| Compound | Space group | System | Theory | Result | expt. |
|---|---|---|---|---|---|
| MgF2 | Pnma | - | HSE | calculated band gap 9.27 eV | MgF2 (P42/mnm): optical gap 11.8 eV (single crystal, approximate one-photon absorption edge) |
| Ta4Cu2O11 | P-1 | - | r²SCAN | volumetric mass density 8.09 g cm⁻³; energy relative to competing phases 59 meV per atom; cohesive energy per atom 6.75 eV atom⁻¹ | - |
| ordered IrSb1.5As1.5 | R-3 | - | r2SCAN+rVV10 | shear modulus 81 GPa; Young's modulus E 201 GPa | - |
| Ru7W | P-6m2 | - | r²SCAN | volumetric mass density 13.43 g cm⁻³; energy relative to competing phases -5 meV per atom; cohesive energy per atom 6.54 eV atom⁻¹; D(EF) 0.76 per eV per atom | - |
| ordered Mg0.5Zn0.5O | P3m1 | Au_i center | r2SCAN, against HSE06's band edges | donor transition level below the conduction band minimum 0.45 eV; ionization energy of the deepest defect level, measured from the nearer band edge 0.45 eV | - |
| VLiP | P4/nmm | - | r²SCAN | E_form -0.79 eV atom⁻¹ | - |
| BiSn2Co3VTaZr | Cm | - | r²SCAN | shear modulus 74 GPa; Young's modulus E 191 GPa | - |
| IrBaSi | Cmce | - | r²SCAN | cell volume per atom 26.4 Å3/atom | - |